Computed values

[r²SCAN with HSE06 band edges] BaSr2GaO4F (space group I4/mcm), Si on Ga's site (remark: further charges may be stable): number of unpaired spins in charge state +1 = 0.00, number of unpaired spins in charge state 0 = 1
[r²SCAN with HSE06 band edges] orthorhombic Al2 O5 Sr2 (space group Ima2), O self-interstitial (remark: further charges may be stable): (2-/-) level relative to the valence band maximum = 1.58 eV, (2-/-) level's depth below the conduction band minimum = 2.99 eV
[HSE] monoclinic Ga₂O₃, complex formed by Ga-site Li and O-site C (remark: C_O–Li_Ga(+4) has rearranged away from the named sites; C_O(+5) may not be converged): binding energy (Fermi level at the host's own trapped hole's level, positive = bound) = 6.00 eV
[r²SCAN] tetragonal Au1 Ba2 Co1 N1 (space group P4/mmm), (001) slab, Ba₂N termination above CoAu and, on the other side, CoAu termination above Ba₂N: avg. surface energy γs = 1.00 J m⁻², isotropic part of the mean tensile surface stress = 0.9 N/m